Crystal & Space group & Functional & ΔE$_f$ [eV per atom] \\
\hline
tetragonal Ag$_2$Cu$_3$ & I4/mmm, No. 139 & PET-MAD-S 1.6 (machine-learned potential) & 0.10 \\